Q: What does harmonic transition-state theory on rev-vdW-DF2 give for the reaction Ru(chd)(CO)3* + O* → Ru(cyclo[CH2CHCHCHCHCH])(CO)3* + OH* on Ru(10-15) (chd: 1,3-cyclohexadiene) (remark: this method missed its lab check on barriers; the barrier may be far too high, as the path may not begin at the reactant's lowest pose)?
A: The log10 of the forward rate constant in s⁻¹ at 200 °C, per site at unit coverages is -0.1, the log10 of the forward rate constant in s⁻¹ at 300 °C, per site at unit coverages is 2.3, the log10 of the forward rate constant in s⁻¹ at 400 °C, per site at unit coverages is 4.0 and the log₁₀(k_−1/s⁻¹), reverse step, per site with θ = 1 for each reacting adsorbate, T = 300 °C is -7.1.

Task: estimate the ωB97X-D3(BJ) result for gaseous ZrF3(NMe2)⁻ (doublet, anion of: (dimethylamido)trifluorozirconium).
Answer: ZPE 2.344 eV

Q: What does HSE06 on r2SCAN geometries give for an H atom (neighbours Zn at 1.64 Å (which has 3 O); nearest O at 2.53 and 2.71 Å) with the most spin in its sphere at an O vacancy holding two H (charge +1; as two H on metals; the missing O was bonded to 2 Ga and 2 Zn; nearest metals Ga at 1.8 Å, Zn at 2.1 Å, Ga at 2.7 Å, Zn at 3.0 Å and Zn at 3.6 Å) in low-density a-InGaZnO4 model with ρ = 5.24 g·cm⁻³ (remark: a learned potential made the glass; the structure isn't a minimum in HSE06; this form is never the stable one in HSE06)?
A: The atomic s spin population ρ_s in the PAW sphere is 0.249 electrons.

Task: estimate the CCSD(T)//ωB97X-D3(BJ) result for gaseous CF3CH2 (name: 2,2,2-trifluoroethyl radical).
Answer: electron affinity (adiabatic) 1.42 eV